At the ωB97M-V/SMD//B3LYP-D4 level, the cleavage of the Ga–O bond by H$_{3}$PO$_{4}$ in water for the GaCl$_{2}$(H$_{2}$O)-OGa(OH)$_{2}$(H$_{2}$O) cluster model of Ga$_{2}$O$_{3}$ (3 further explicit waters, etchant at 1 mol/L, a path on which the metal first binds the new group) (remark: this method missed its lab check; includes the metal's uptake of water; the metal may hold too few waters; forms with a further bridge, which can be much lower, were left out) shows an electronic energy of the reactant complex relative to the separated reactants of -107.8 kJ/mol, an electronic energy of the first transition state relative to the separated reactants (Ga-O forms) of -92.9 kJ/mol, an electronic energy of the second transition state relative to the separated reactants (Ga-O breaks) of -74.0 kJ/mol and an electronic energy of the product complex relative to the separated reactants of -114.4 kJ/mol.
At the r²SCAN+rVV10 level, the etch step (*Si)GeF3 + *Ge-F → *Si + *Ge + GeF4(g) (GeF4 leaving, with a neighbour's F; once the site has reacted with 2 F2) on F/Si$_{0.5}$Ge$_{0.5}$(100)-(2×1) at a coverage of one F on each dimer atom (at the Ge that starts bonded to F at 1.70, F at 1.76, F at 1.76, F at 2.27 and Si at 2.37 Å, whose 2.37 Å bond breaks, 1.22 nm² cell) (remark: one random arrangement of the alloy; the saddle covers only a later part of the step) shows a zero-point correction to the activation barrier of -0.03 eV.
At the harmonic transition-state theory on rev-vdW-DF2 level, the reaction Rh(CH2CHCHCH2)(Cp)* + O* → Rh(Cp)* + CH2CHCHCH2O* on Rh(211) precovered with 7.9 O per nm² (1.78 nm² cell) (remark: this method missed its lab check on clean surfaces' barriers; the layer rearranges into a higher form than its reference, and a lower one may exist; may be too fast, as any rise to the separated fragments isn't counted) shows a log10 of the forward rate constant in s⁻¹ (200 °C, per site at unit coverages) of -8.3, a log10 of the forward rate constant in s⁻¹ (300 °C, per site at unit coverages) of -4.3 and a log10 of the forward rate constant in s⁻¹ (400 °C, per site at unit coverages) of -1.5.
At the r2SCAN level, an In atom (bonded to 6 O; 3.61 Å from the defect) at an O vacancy (charge +2; the missing O was bonded to 1 Ga and 3 Zn; nearest metals Zn at 1.7 Å, Ga at 2.3 Å, Ga at 2.6 Å, Zn at 2.8 Å and Zn at 2.8 Å) in amorphous In-Ga-Zn oxide (In:Ga:Zn = 1:3:6) (remark: such values missed their lab check, which had only other elements; a learned potential made the glass; includes a lasting rearrangement of the glass) shows a quadrupole coupling C_Q of ¹¹⁵In of 234 MHz and a field-gradient asymmetry η of 0.52.
At the r²SCAN ΔSCF on r²SCAN+rVV10 geometries level, a C atom (bonded to 2 H, C and Si) of intact adsorbed Si(nPr)(OMe)3 on bare, unpassivated (100) TiN (coverage 0.56 per nm²) (remark: its lab check passed, but had no case like this; the hole is probably overscreened in this small cell) shows a core-level C 1s binding energy (from the Fermi level, calibrated to one measured line) of 285.43 eV.
At the rev-vdW-DF2 level, the band of the N-H stretch of NH bonded to three Mo (one mode per cell) at the reacting site after the step NH2* → NH* + H* (earlier: NH2 is adsorbed alone) on bare molybdenum (110) substrate (1.1 nm² cell) (remark: such values missed their lab check in r2SCAN+rVV10; the product may have lower forms) shows a harmonic wavenumber of 3349 cm-1.
According to PBEsol ΔSCF on r²SCAN geometries, a F-for-O substitution adjacent to an O vacancy in hafnium orthosilicate (space group I4$_{1}$/amd, No. 141) (charge +3, atom: F with 2 Hf at 2.09 to 2.20 Å and 2 O at 2.40 to 2.53 Å, part of the defect) (remark: such values missed their lab check, which had only other elements) has a core-level F 1s binding-energy shift (relative to F on O's site at charge +1) of -2.48 eV.
According to HSE06//r²SCAN+rVV10, an adsorbed V monomer on ML 1T-ZrS$_{2}$ (remark: the same calculation in r2SCAN+rVV10 missed its lab check on barriers; the program warned about an electronic state; may depend on the cell and k-mesh; assumes that the spin changes freely along the path) has a hopping diffusion barrier in the easiest direction of 0.704 eV.
At the r²SCAN on r²SCAN+rVV10 geometries level, a Xe atom (bonded to Hf of the surface) of reacted XeF2 (split into Xe (on Hf) and 2 × F (on Hf)) on bare monoclinic HfO2(001) (coverage 0.95 per nm²) (remark: the surface is metastable, as it has a lower form; other products may be lower) shows a Bader charge of Xe (ground state) of 0.05 e, a Bader charge of Xe (with the core hole, counting its charge) of 0.95 e and an adsorbate's gain of Bader electrons with the core hole (which overstates the charge transfer) of 0.12.
At the r²SCAN ΔSCF on r²SCAN+rVV10 geometries level, an I atom (in HISi; bonded to Si) of reacted SiH2I2 (split into H3IO2Si (with H2O2 from the slab, with no bond to the surface), H (on Ge) and I (on Ge)) on OH/H-terminated Ge(100)-(2×1) (one of each per dimer, all OH on the same side of the dimer row) (coverage 0.78 per nm²) (remark: its lab check passed, but had no case like this; other products may be lower) shows a core-level I 3d5/2 binding energy (from the vacuum level of the adsorbate-free surface, calibrated to one measured line) of 624.86 eV.
At the transition-state theory on rev-vdW-DF2//r²SCAN+rVV10 level, the etch step (*Si)2(*SiBr)SiBr + HF(g) → (*Si)2SiBrF + *SiHBr (HF breaking the Si-Si dimer bond) on Si(100)-(2×1), with one Br on each dimer atom (1.18 nm² cell) (remark: r2SCAN+rVV10 missed its lab check on barriers) shows a log10 of the rate of crossing the barrier in s⁻¹ (from the gas at 1 Torr, per free site, 25 °C) of -23.5, a log10 of the rate of crossing the barrier in s⁻¹ (from the gas at 1 Torr, per free site, 250 °C) of -12.2, a log10 of the rate of crossing the barrier in s⁻¹ (from the gas at 1 Torr, per free site, 600 °C) of -6.0 and a log10 of the rate constant of crossing the barrier in s⁻¹ (from the adsorbed state, 25 °C) of -16.3.
At the RPBE//rev-vdW-DF2 level, CHC(O)O* → CO$_{2}$* + CH* on Pt(111) shows an activation barrier from the adsorbed reactant of 0.73 eV.